DFT results

## amorphous SiO2 bearing 4.1 OH groups per square nanometer, N atom (in C16H41HfN4; bonded to H, 2 C and Hf; donating an H bond to O) of reacted Hf(NEt2)4 (turned into C16H41HfN4 (with H from the slab, on O)), coverage = 0.34/nm2
HSE06 ΔSCF on r2SCAN+rVV10 geometries results
remark: its lab check passed, but had no case like this; one small patch, and a learned potential made the glass; the surface is metastable, as it has a lower form; other products may be lower
BE(N 1s) relative to E_vac of the surface prior to adsorption (single-line experimental calibration): 405.26 eV

## melt-quenched amorphous InGaZnO4 (quench rate 270 K/ps), O atom (bonded to 1 In, 1 Ga and 1 Zn; 3.79 Å from the defect) at interstitial H (charge +1; as a hydroxyl; nearest metals Ga at 2.3 Å, Ga at 2.7 Å, Zn at 2.7 Å, In at 2.8 Å and Zn at 3.0 Å)
r²SCAN results
remark: not checked against measurements; a learned potential made the glass; without the cell's charged background, about 0.2 eV higher per unit of positive charge; with the core hole its sign may differ
initial-state oxygen 1s core-electron binding energy minus its mean value in the film without defects: 0.22 eV
change in the atom's initial-state O 1s binding energy on introducing the defect: 0.11 eV

## hydroxylated monoclinic HfO2(-111), with 2.3 terminal OH and 2.3 bridging OH per nm², F atom (bonded to Hf of the surface; accepting an H bond from O) of reacted NF3 (split into FN (on O) and 2 × F (on Hf)), coverage 0.76 per nm²
r2SCAN ΔSCF on r2SCAN+rVV10 geometries results
remark: not checked against measurements; other products may be lower
F 1s binding energy shift relative to F bonded to N in gas-phase NF3: -6.18 eV
initial-state contribution to the fluorine 1s chemical shift from fluorine bonded to nitrogen in NF3 vapour: -4.33 eV
final-state contribution to the F 1s core-level shift relative to F bonded to N in gas-phase NF3: -1.85 eV

## a free-standing (101) film of 8 cation layers cut from polar orthorhombic (Pca21) Hf0.5Zr0.5O2, polar axis c, Hf and Zr in alternate planes, at -1.5% biaxial strain, bare, faces named by its polarization as cut
r2SCAN+rVV10 results
remark: not checked against measurements; the film left that phase as it relaxed, and what it became depends on the search
vertical distance from cation layer 7 to cation layer 8, counted from the surface with positive bound charge: 1.534 Å

## one added water molecule (whole or as two hydroxyls) in amorphous In-Zn oxide (In:Zn = 5:1), at a site beside a void where it rests at charge 0 as two hydroxyls, with O bonded to In at 2.17 Å, In at 2.30 Å, In at 2.34 Å, and O bonded to In at 2.17 Å, In at 2.32 Å, In at 2.58 Å
HSE06 results
remark: a learned potential made the glass; not checked against measurements, and a related check on crystals missed; one site in one model
energy difference ΔE (two hydroxyls minus intact molecule): -0.31 eV

## adsorbate-free Ru (0001) facet, C atom (bonded to 2 H, N and C; one of 3 alike) of intact adsorbed NEt3, coverage = 0.99/nm2
RPBE ΔSCF on r2SCAN+rVV10 geometries results
remark: its lab check passed, but had no case like this
C 1s core-electron binding energy (CEBE) from E_F on a scale anchored to one measured line: 285.71 eV

## the gas-phase ion-pair formation e⁻ + RhCp(CO)(py) → RhCp(py)⁻ (rearranged) + CO⁺ + e⁻, py: pyridine
ωB97M-V//ωB97X-D3(BJ) results
remark: not checked against measurements
thermodynamic threshold (T = 0 K): 14.94 eV

## amorphous Al2O3 slab with a coverage of 7.2 OH nm⁻², holding the O-Ru(PhEt)(Et-chd·H)* complex from addition of Ru(PhEt)(Et-chd) to O-H*, reaction Ru(PhEt)(Et-chd·H)* + H2 → RuH(PhEt)* + Et-chd·H2, surface cell area 1.11 nm², p = 10 Pa
transition-state theory on HSE06-D3(BJ)//r2SCAN+rVV10 results
remark: not checked against measurements; a higher saddle may lie on the way; a lower path may exist; its electronic state is in doubt; one patch of a glass that a learned potential made; the slab has a lower form; with estimated vibrations
log₁₀ of the net reaction rate per surface site (s⁻¹) at 150 °C, side reactions ignored: -13.5
log₁₀ of the net reaction rate per surface site (s⁻¹) at 250 °C, side reactions ignored: -10.2
log₁₀ of the net reaction rate per surface site (s⁻¹) at 350 °C, side reactions ignored: -7.9
log₁₀ of the net reaction rate per surface site (s⁻¹) at 450 °C, side reactions ignored: -6.3

## Si(110), with one H on each top Si atom, etch step (*Si)(*SiH)2SiH + H2O(g) + H2O(g) → (*Si)(*SiH)SiH(OH) + *SiH2 + H2O(g) (H2O breaking the Si-Si chain bond, with a second H2O as the proton's relay), 1.25 nm² cell
rev-vdW-DF2//r2SCAN+rVV10 results
remark: not checked against measurements
energy of co-adsorption of both molecules prior to reaction (exothermic negative): -0.49 eV
reaction energy ΔE_r (free reactants → free products): 0.28 eV
relative energy of the adsorbed product state (separated reactants = 0): -0.05 eV
desorption energy of the gas-phase product: 0.33 eV

## NbSi2 (niobium silicide) in P6_222, hexagonal, randomly distributed Si vacancies, c = 3.2/100 per lattice site, or 5% relative to Si sites only
GGA-PBEsol results
Fermi-level DOS per atom: 0.36 states/(eV atom)

## the aqueous equilibrium [Ru(H2O)6]³⁺ + CH3O3S⁻ ⇌ [Ru(CH3O3S)(H2O)5]²⁺ + H2O, ligand, in any protonation state: methanesulfonate
ωB97M-V/C-PCM//B3LYP-D4 with no outer waters results
remark: the same calculation in ωB97M-V/SMD missed its lab check
log₁₀ K_bind (25 °C): 14.0

## lone bismuth adatom on suspended monolayer 1H-TaS2 with a tantalum monovacancy, where the adatom comes to rest
rev-vdW-DF2 results
remark: the same calculation in r2SCAN+rVV10 missed its lab check
perpendicular distance from the mid-plane of the sheet: 2.68 Å

## am-Ga2O3, Ga atom (bonded to 5 O; to 4 O without the defect; 3.92 Å from the defect) at interstitial H (charge -1; as H on metal; nearest metals Ga at 1.6 Å, Ga at 1.9 Å, Ga at 2.8 Å, Ga at 2.9 Å and Ga at 2.9 Å)
r²SCAN results
remark: not checked against measurements; a learned potential made the glass; usually not the lowest form at this charge; without the cell's charged background, about 0.2 eV higher per unit of positive charge; with the core hole its sign may differ
initial-state gallium 1s core-electron binding energy minus its mean value in the film without defects: -0.34 eV
change in the atom's initial-state Ga 1s binding energy on introducing the defect: -0.59 eV

## a-InGaZnO (In:Ga:Zn = 4:2:3), O atom (bonded to 4 In; 3.95 Å from the defect) at an O vacancy holding one H (charge -1; as H on metal; the missing O was bonded to 1 In, 1 Ga and 2 Zn; nearest metals Ga at 1.7 Å, Zn at 2.1 Å, In at 2.5 Å, Zn at 2.9 Å and Zn at 3.5 Å)
LAK on r2SCAN geometries results
remark: such values missed their lab check; a learned potential made the glass; it may ionize in a larger cell; metals trap two of the electrons, and in HSE06 such forms are almost never as stable as charge +1
¹⁷O quadrupolar coupling constant C_Q: 1.91 MHz

## one carbon atom replacing a host atom in the outermost atomic plane of the stepped (211) face of iridium, off-site relaxation of C
r2SCAN+rVV10 on rescaled rev-vdW-DF2 geometries results
remark: the same calculation in rev-vdW-DF2 missed its lab check on pure metals
ΔE_sub for C replacing Ir, with μ(C) = E(CH4, gas) − 2 E(H2, gas) and μ(Ir) = E(solid Ir) per atom: 1.85 eV
E_seg (vs. equivalent site 4.6 Å deep, negative when this site is preferred): -2.61 eV

## TiSi2O6 in non-crystalline form, one H2 molecule, energetically preferred site in one glass model, centered 2.84 Å from the nearest atom of the unperturbed network, closest approach H–O at 2.82 Å
rev-vdW-DF2 on r2SCAN+rVV10 geometries results
remark: not checked against measurements; a learned potential made the glass; bonds of the glass change; counted from a lower form of the glass
ΔE_sol (free gas → dissolved state, negative if exothermic): -0.14 eV